First-principles data

At the r2SCAN+rVV10 level, the reaction Si-CH3 + NH3 → Si-NH2 + CH4 of one molecule with one Si-CH3 bond in Si27C18O45H54 model of porous organosilicate glass (SiCOH) with two methyls for every three silicon atoms (at one 1.84 Å bond picked as typical, with the attacked Si bonded to 3 O and 1 C, and the leaving C to 3 H and 1 Si at angles of 109°, 111° and 112° to the bond, in the product) (remark: the glass is a bond-switching model) shows a distance from the attacked Si to the molecule's N of 1.70 Å.